Computed values

Calculations on Pd$_{5}$Fe$_{3}$ (P4/mmm) with r2SCAN (remark: metallic, and in good metals electrons carry most of the heat) yield a bulk over shear modulus of 2.73, a longitudinal sound speed of 5.06 km/s, a transverse sound speed of 2.51 km/s, a mean sound speed of 2.82 km/s, a Debye temperature of 348 K and a minimum lattice thermal conductivity of 0.96 W/(m K).
With r2SCAN, we obtain for Zn$_{6}$Pd$_{3}$Mg$_{2}$ (P$\bar{1}$) an absorption of a small sphere in water (400 to 700 nm) of 19 μm²/μm³ and an absorption of a small sphere in water (700 to 1350 nm) of 3.5 μm²/μm³.
Calculations on Rb$_{2}$LiCmCl$_{6}$ (Fm$\bar{3}$m) with r²SCAN+rVV10 yield a nearest neighbours (Li–Cl) of 2.51 Å, a nearest neighbours (Cm–Cl) of 2.67 Å and a nearest neighbours (Rb–Cl) of 3.67 Å.
Calculations on AlFe$_{2}$O$_{4}$ (P4$_{1}$22) with r²SCAN+U yield a bulk modulus of 190 GPa.